Computed values

Formula & Space group & System & Theory & Distance from B to its nearest atom (in the bulk, charge +3) [Å] & Löwdin charge of B (in the bulk, charge +3) [e] \\
\hline
SiC & #216 & B interstitial at the Si-core 90° Shockley partial dislocation, Burgers vector 1/6⟨112⟩, line along ⟨110⟩, glide plane (111), core structure: glide set, with the double-period reconstruction, one defect per 12.3 Å of line & r2SCAN & 1.74 & 0.20 \\